DFT results

When HgCs2B9Se9 (P-1) is calculated with hybrid DFT (HSE06), the theoretical electronic band gap is 2.86 eV.
We ran r2SCAN+rVV10 on PuAcK2S4 (P2/m) and found that its average electron effective mass is 7.70 m_e.
We ran r2SCAN+rVV10 on CdI2 (R-3m) and found that its E above hull is 0.0 meV atom⁻¹, its energy of cohesion is 2.12 eV/atom, its mass per unit volume is 5.65 g/cc and its ΔEf with SOC is -0.696 eV/atom. As measured, CdI2 (phase not stated) has a cohesive energy of 1.82 eV per atom (heats of formation) and a formation enthalpy of -203 kJ/mol (298 K). As measured, CdI2 (α) has a density of 5.67 g/cm³.
When FeCo2Pd6 (C2/m) is calculated with DFT (r2SCAN), the single-crystal elastic constant C11 is 257 GPa, the single-crystal elastic constant C12 is 122 GPa, the single-crystal elastic constant C13 is 130 GPa, the single-crystal elastic constant C22 is 235 GPa, the single-crystal elastic constant C23 is 168 GPa and the single-crystal elastic constant C33 is 258 GPa.
We ran DFT (r2SCAN) on BiInZr4N2 (P-6m2) (remark: metallic, and in good metals electrons carry most of the heat) and found that its bulk modulus divided by modulus of rigidity is 3.20, its P-wave velocity VP is 4.78 km/s, its shear sound velocity is 2.25 km/s, its average sound velocity is 2.53 km/s, its T_Debye is 288 K and its amorphous limit of the lattice thermal conductivity is 0.76 W/m·K.
We ran DFT (r2SCAN) on InRh2Y4Ge4 (C2/m) and found that its maximum ρλ over the transport axes is 36.0 ×10⁻¹⁶ Ω m².
We ran DFT (r2SCAN) on NaZnGaF6 (P-31c) and found that its formation enthalpy is -2.85 eV/atom.
We ran r2SCAN+U on WMgLa2O6 (P-1) and found that its La 5d electron count per atom (filled states) is 1.2, its VBM-referenced center of mass of the occupied La 5d partial DOS is -4.63 eV, its La 4f electron count per atom (filled states) is 0.2, its VBM-referenced center of mass of the occupied La 4f partial DOS is -3.66 eV, its W 5d electron count per atom (filled states) is 3.5 and its VBM-referenced center of mass of the occupied W 5d partial DOS is -4.04 eV.
We ran DFT (r2SCAN) on GaPt6Ba2P (R-3m) and found that its N(EF) with SOC is 0.43 per eV per atom.
When BaSmCuO5B (P4bm) is calculated with DFT (r2SCAN), the mh* (ab plane) is 0.39 m_e.
When C6H6N2O (P21/c) is calculated with r2SCAN+rVV10, the electron effective mass me* at 15° to [10−1] is 2.9 m_e, the electron effective mass along the b axis is 5.4 m_e and the electron effective mass me* at 32° to [101] is 5.7 m_e.
We ran r2SCAN+U shifted to the HSE06 gap on FeCo3Li3O8 (C2/m) and found that its RI (long-wavelength limit) is 2.34, its clamped-ion dielectric permittivity ε(∞) is 5.47, its n at 589 nm is 2.48, its Δn(λ → ∞) is 0.335, its birefringence at 589 nm is 0.409 and its direct absorption edge (α = 1 μm⁻¹) is 2.93 eV.
We ran DFT (r2SCAN) on TiPd12Al3 (P4/mmm) and found that its unscreened free-electron (Drude) plasma energy is 3.68 eV, its lowest principal unscreened plasma frequency is 2.64 eV, its plasmonic quality factor −ε1/ε2 at 633 nm is 0.11, its αs (opaque sample) is 37 %, its visible light transmission (VLT) through a 10 nm film is 14 % and its width of the photon-energy range with hyperbolic dispersion is 0.00 eV.
When AlAgLa2S5 (Cmc21) is calculated with DFT (r2SCAN), the single-crystal elastic constant C44 is 21.1 GPa, the single-crystal elastic constant C55 is 42.6 GPa and the single-crystal elastic constant C66 is 32.7 GPa.
We ran DFT (r2SCAN) on ZnMo4Ta5 (P4/mmm) and found that its single-crystal elastic constant C11 is 347 GPa, its single-crystal elastic constant C12 is 175 GPa, its single-crystal elastic constant C13 is 150 GPa, its single-crystal elastic constant C33 is 346 GPa, its single-crystal elastic constant C44 is 62.9 GPa and its single-crystal elastic constant C66 is 70.8 GPa.
We ran r2SCAN+U+rVV10 shifted to the HSE06 gap on MnHg2RbCl8 (P-1) and found that its theoretical onset–gap separation (E_onset − E_gap) is 0.13 eV, its direct absorption edge (α = 10 μm⁻¹) is 3.01 eV, its linear absorption coefficient (direct transitions, 589 nm) is 0.00 per μm and its photovoltaic efficiency limit of a 0.5 μm film from direct optical transitions is 13.0 %.